{"compound": "ordered AlSb0.125As0.875", "space_group": "F-43m", "system": "Na interstitial defect, ordered phase of the alloy", "method": "DFT (r2SCAN)", "Bader charge of the Na atom in charge state +1 [e]": 0.79}